First-principles data

crystal; symmetry; functional; remark; enthalpy of mixing ΔH_mix from the P1 end members Ge₄RuP₄ and Sn₄RuP₄ [meV per atom]
triclinic Sn₃GeRuP₄; P1; LAK; doubtful: it includes the strain energy of another functional's geometry; 32.60
triclinic SnGe₃RuP₄; P1; LAK; doubtful: it includes the strain energy of another functional's geometry; 40.81